Simulation summary

| Crystal | Space group | System | Method | Remark | Result | experimental value |
|---|---|---|---|---|---|---|
| ordered In0.2Ga0.4Al0.4As | Cm | Vac(Ga)⁰ (site 2 of 2), 30-atom simulation cell | hybrid DFT (HSE06) | - | computed maximum gap around the Fermi energy 0.533 eV; computed occupied-unoccupied gap 0.000 eV; total magnetic moment per cell 1 μ_B; largest on-site spin moment 0.174 μ_B | - |
| ordered MgSn0.5Si0.5P2 | I-4 | - | GLLB-SC | - | conduction-band effective mass 0.51 m0 | - |
| ordered Hf0.5Ti1.5N | Amm2 | (010) slab, 10.4-Å-thick slab | DFT (r2SCAN) | - | DOS within ~0.2 eV of EF 0.664 states/eV per atom | - |
| Sc3InN4 | I4/mmm | (100) surface, 4.5 Å film | SevenNet-0+D3(BJ) (machine-learned potential) | - | surface energy γ 1.43 J/m² | - |
| NbFeSb | F-43m | (110) surface, 4.2 Å film | DFT (PBE) | doubtful | surface energy γ 1.80 J/m² | - |
| Fe2CoNi2 | Cm | Mn substituting for Fe (next to 2 Co, 4 Fe and 6 Ni), 7.14% Mn | DFT (PBE) | - | spin polarization near the Fermi level -50.92 %; total magnetic moment per cell 57.61 μ_B; largest on-site spin moment 2.970 μ_B | - |
| LaY3Se4 | Pm-3m | - | DFT (r2SCAN) | - | computed energy gap 0.00 eV | - |
| scheelite-type ZrGeO4 | - | - | DFT (PBE) | doubtful: it includes the strain energy of another functional's geometry | formation energy per atom -2.52 eV/atom | - |
| KPt2Se3 | R-3m | - | DFT (r2SCAN) | - | a 7.425 Å; cell length c 19.42 Å | - |
| IrCuAl4 | R-3m | - | DFT (PBE) | - | single-crystal elastic constant C33 182.6 GPa; single-crystal elastic constant C44 42.54 GPa; Poisson's ratio (Voigt–Reuss–Hill average) 0.323; polycrystalline longitudinal sound velocity 5.278 km s⁻¹; polycrystalline transverse sound velocity 2.698 km s⁻¹; ΘD (elastic) 351.9 K | - |
| YGa2 | P6/mmm | (11-20) slab, 8.5-Å-thick slab | DFT (PBE) | doubtful | DOS within ~0.2 eV of EF 0.782 states/eV per atom | - |
| ZnSnI2Br4 | - | two-dimensional structure | DFT (PBEsol) | - | computed energy gap 1.57 eV | - |
| Sb2Se2Te | - | Si substituting for Sb (next to 6 Se) in a sheet, under -1.6% of biaxial strain in its plane, 7.14% Si | hybrid DFT (HSE06) | doubtful: differences from other cells or methods may come from unequal k-meshes, smearings or other settings | conduction band minimum below the vacuum level 4.82 eV | - |
| WMoSeTe3 | Pm | sheet, 2 layers | rev-vdW-DF2 | - | mean nearest-neighbour distance 2.639 Å; z_max − z_min of the atomic positions 10.69 Å; average spacing between adjacent layers 6.977 Å | - |
| LaYCu2Sb4 | P4mm | neutral B interstitial, 32-atom cell | DFT (PBEsol) | - | largest host-atom relaxation distance 0.304 Å | - |
| MgO | Fm-3m | (001) surface, 6.4 Å film | rigid-ion Morse (force field) | - | surface energy γ 1.11 J/m² | surface energy 1.2 J/m² ((001) face, extrapolated to 0 K, cleavage or contact angle) |
| Bi2Te3 | R-3m | two-dimensional structure, 1-layer | TPSS | - | conduction band minimum below the vacuum level 4.29 eV | Bi2Te3 (R-3m): electron affinity 5.2 eV |
| Bi2Te2Se | R3m | Te(Se)⁰, 35-atom simulation cell, with respect to the elemental phases | DFT (LDA) | doubtful: it includes the strain energy of another functional's geometry | formation energy 0.17 eV | - |
| In3Ga3P2As4 | C222 | - | DFT (r2SCAN) | - | conduction-band effective mass 0.03 m0 | - |
| ordered MgSn0.5Si0.5N2 | Pc | - | PET-OMAD-S (machine-learned potential) | - | bulk modulus B 145 GPa | - |
| ordered In0.75Ga0.25Sb0.25P0.75 | R3m | - | DFT (LDA) | - | bulk modulus B 66 GPa | - |
| MoC | P63/mmc | (10-10) slab, 10.0-Å-thick slab | PET-OMat-S (machine-learned potential) | - | surface energy γ 2.13 J/m² | - |
| NbSeTe | P-3m1 | - | optB88-vdW | doubtful | DOS within ~0.4 eV of EF 0.763 states/eV per atom | - |
| Fe2CoNi | I-4m2 | - | MEAM (force field) | - | bulk modulus B 197 GPa | - |